Computed values

Calculations on the reaction Ti(N(CH3)2)2(NH3)(Cp)* → Ti(N(CH3)2)2(Cp)* + NH3* on N/Ti-terminated TiN(100) with r2SCAN+rVV10//rev-vdW-DF2 (remark: the same calculation in rev-vdW-DF2 missed its lab check) yield an energy barrier for the surface reaction from the adsorbed initial state of 0.05 eV.

Calculations on the surface reaction CHC(C)OH_ads → CHC(C)O_ads + H_ads on single-crystal Ir(211) with RPBE//rev-vdW-DF2 yield an energy barrier for the surface reaction from the adsorbed initial state of 0.73 eV.

Calculations on the reaction SiBr2I* → SiBrI* + Br* on Si-terminated tetragonal WSi2(112) with r2SCAN+rVV10//rev-vdW-DF2 (remark: the same calculation in rev-vdW-DF2 missed its lab check; the saddle is mainly another motion than the bond's breaking) yield an energy barrier for the surface reaction from the adsorbed initial state of 0.09 eV.

With optB88-vdW//rev-vdW-DF2, we obtain for the surface reaction Ti(N(CH3)2)Cl2(ads) → TiCl2(ads) + N(CH3)2(ads) on Al-terminated γ-TiAl(110) (remark: the same calculation in rev-vdW-DF2 missed its lab check) an energy barrier for the surface reaction from the adsorbed initial state of 0.92 eV.

With rev-vdW-DF2, we obtain for the splitting of CHCHCC* into C2H2* and C2* on the CoSi2(111) surface with silicon as the outermost layer (remark: this method missed its lab check) an energy barrier for the surface reaction from the adsorbed initial state of 1.03 eV.

Calculations on the dissociation of adsorbed CH3NH into adsorbed CH3N and H on the Si/Ti-terminated Ti5Si3(0001) surface with optB88-vdW//rev-vdW-DF2 (remark: the same calculation in rev-vdW-DF2 missed its lab check; the program warned about an electronic state) yield an energy barrier for the surface reaction from the adsorbed initial state of 0.40 eV.

With RPBE//rev-vdW-DF2, we obtain for the elementary step AlCl4* + * → AlCl3* + Cl* on θ-CuAl2(001) with Al termination an energy barrier for the surface reaction from the adsorbed initial state of 0.18 eV.

Calculations on splitting of chemisorbed SiH2CH3 into adsorbed SiHCH3 and a hydrogen adatom on Si-terminated Mo5Si3(110) with rev-vdW-DF2 (remark: this method missed its lab check; the barrier may be too low, as DFT didn't follow the whole path) yield an energy barrier for the surface reaction from the adsorbed initial state of 0.62 eV.

Calculations on the reaction Nb(N(CH3)2)4* → Nb(N(CH3)2)3* + N(CH3)2* on Si-terminated NbSi2(10-12) with optB88-vdW//rev-vdW-DF2 (remark: the same calculation in rev-vdW-DF2 missed its lab check) yield an energy barrier for the surface reaction from the adsorbed initial state of 0.32 eV.

With RPBE//rev-vdW-DF2, we obtain for the surface reaction MoHCl4_ads → MoCl4_ads + H_ads on single-crystal Mo(110) (remark: the saddle is mainly another motion than the bond's breaking) an energy barrier for the surface reaction from the adsorbed initial state of 0.29 eV.

With RPBE//rev-vdW-DF2, we obtain for the reaction CH2NH2* → CHNH2* + H* on Ni/Si-terminated NiSi(111) an energy barrier for the surface reaction from the adsorbed initial state of 1.25 eV.

Calculations on the reaction CH2CHCHC* → CHCHCHC* + H* on Rh(211) with optB88-vdW//rev-vdW-DF2 (remark: the same calculation in rev-vdW-DF2 missed its lab check) yield an energy barrier for the surface reaction from the adsorbed initial state of 0.73 eV.